dissociation of adsorbed SiH3N(CH3)2 into SiH2N(CH3)2* and H* on Si-terminated NiSi2(111) bearing 1.7 PF3 per nm², in-plane cell area 1.15 nm² | harmonic transition-state theory on rev-vdW-DF2 (remark: this method missed its lab check on clean surfaces' barriers; the barrier may be too high, as the path starts above the reactants' lowest state; the saddle has no imaginary mode on a rigid slab; any barrier to entering the layer is left out; may be too fast, as any rise to the separated fragments isn't counted) | base-10 logarithm of the reaction probability per incident gas molecule at 300 °C, if not blocked by the layer: -0.1